monoclinic RuCo2NiSi8 (ruthenium cobalt nickel silicide) (space group Cm, no. 8) | r2SCAN | a-axis lattice constant 12.72 Å | cell length b 3.779 Å | c lattice constant 6.658 Å | mass per unit volume 5.278 g/cm³ | average nearest-neighbor distance 2.309 Å | angle between the a and c axes of the conventional cell 99.17 degrees